Computed values

* tetragonal Zn₃Ca₂Ba in #123: r²SCAN formation energy -0.19 eV/atom
* Mg3IrCu in Cmcm: r²SCAN (remark: metallic, and in good metals electrons carry most of the heat) bulk over shear modulus 2.24, longitudinal sound speed 4.24 km/s, transverse sound speed 2.25 km/s, mean sound speed 2.51 km/s, Debye temperature 295 K, minimum lattice thermal conductivity 0.76 W/(m K)
* orthorhombic InPd₅Sc₂ in #55: r²SCAN interband ε2 (3 eV) 16, interband ε2 (5 eV) 7.4
* TaNS in R-3m: r2SCAN+rVV10 hole mass (in the ab plane) 0.74 m_e, hole mass (along c) 8.0 m_e
* trigonal ZrHf₃Sb₂P₂ in #156: r²SCAN bulk modulus 127 GPa
* monoclinic PtNb₂Ta₅ in #12: r²SCAN calculated band gap 0.00 eV
* rhombohedral VSrLi₂Cl₆ in #146: r2SCAN+U electron mass (in the ab plane) 11 m_e, electron mass (along c) 9.0 m_e
* monoclinic Sn₂TlCsCl₆ in #15: r2SCAN+rVV10 mean Bader basin volume (Cs) 37.0 Å³, mean Bader basin volume (Tl) 33.4 Å³, mean Bader basin volume (Sn) 25.7 Å³, mean Bader basin volume (Cl) 32.2 Å³
* LaY2As3 in Immm: r2SCAN+rVV10 reflectance (450 nm) 35 %, reflectance (550 nm) 34 %, reflectance (633 nm) 36 %, reflectance (650 nm) 36 %
* C7H10NO6P in P-1: r2SCAN+rVV10 mean Bader charge (C) 0.27 e, mean Bader charge (H) 0.39 e, mean Bader charge (P) 3.87 e, mean Bader charge (O) -1.41 e, mean Bader charge (N) -1.20 e
* Ca4HfN4 in P-1: r²SCAN volume 16.8 Å³/atom
* orthorhombic NbAlBr₈ in #63: r2SCAN+rVV10 mean Bader basin volume (Al) 5.3 Å³, mean Bader basin volume (Nb) 12.5 Å³, mean Bader basin volume (Br) 37.2 Å³
* tetragonal MnSrCl₄ in #141: r2SCAN+U+rVV10 shifted to the HSE06 gap refractive index at long wavelengths 1.66, electronic permittivity 2.75, refractive index at 589 nm 1.68, birefringence at long wavelengths 0.043, birefringence at 589 nm 0.047, Abbe number 43
* monoclinic Ag₅TeO₄ in #12: r²SCAN mean Bader charge (Ag) 0.28 e, mean Bader charge (Te) 3.27 e, mean Bader charge (O) -1.17 e
* tetragonal ZnRh₃La₂As₄ in #115: r²SCAN plasma frequency 3.92 eV, rms Fermi velocity 5.49 ×10⁵ m/s, resistivity times mean free path 18.6 ×10⁻¹⁶ Ω m², lowest plasma frequency 2.81 eV, highest plasma frequency 4.37 eV, resistivity times mean free path along best axis 15.6 ×10⁻¹⁶ Ω m²
* tetragonal Ga₂GePo in #122: r2SCAN+rVV10 absorption of a small sphere in water (400 to 700 nm) 9.0 μm²/μm³, absorption of a small sphere in water (700 to 1350 nm) 1.6 μm²/μm³